We ran HSE06-D3(BJ)//r2SCAN+rVV10 on the reaction NH3(g) → NH2* + H* (dissociative adsorption) at two neighbouring top atoms (bare Si and bare Si) on H-covered Si(111) surface, apart from the reacting sites (surface supercell of 1.15 nm²) (remark: r2SCAN+rVV10 missed its lab check on barriers) and found that its activation energy with respect to the adsorbed reactant is 0.55 eV, its ΔETS with reactants at infinite separation as reference is -0.91 eV and its reverse activation energy is 1.58 eV.
When the etch step (*Ge)GeF3 + HF(g) → *GeH + GeF4(g) (HF breaking the last Ge-Ge back bond; once the site has reacted with 2 F2) on (2×1)-reconstructed Ge(100) surface with each dimer atom capped by a single F (in-plane cell area of 1.28 nm²) is calculated with HSE06-D3(BJ)//r2SCAN+rVV10 (remark: r2SCAN+rVV10 missed its lab check on barriers; a higher saddle may lie on the way), the reaction barrier measured from the adsorbed initial state is 2.11 eV and the saddle-point energy relative to the separated-reactant asymptote is 1.59 eV.
When the reaction phenol → OPh* + H* (by O-H scission, opening one of the surface's Si-O bonds) on amorphous SiO2 with 4.1 OH per nm² (1.45 nm² cell) is calculated with rev-vdW-DF2//r2SCAN+rVV10 (remark: r2SCAN+rVV10 missed its lab check on barriers; a lower path may exist; one patch of a glass that a learned potential made; the adsorbed and transition states count from slightly different forms of the surface; the slab has a lower form), the energy barrier with respect to the adsorbed state is 1.57 eV.
We ran HSE06-D3(BJ)//r2SCAN+rVV10 on the reaction Ge2H6(g) → GeH3* + GeH3* (dissociative adsorption) at the two atoms of one dimer (bare Si and bare Si) on otherwise H-covered Si0.5Ge0.5(001)-2×1 (2.46 nm² cell) (remark: r2SCAN+rVV10 missed its lab check on barriers; a lower path may exist; one random arrangement of the alloy) and found that its activation energy with respect to the adsorbed reactant is 0.55 eV, its ΔETS with reactants at infinite separation as reference is -0.15 eV, its reverse activation energy is 2.68 eV and its overall energy barrier (largest rise from any state to a later one) is 0.55 eV.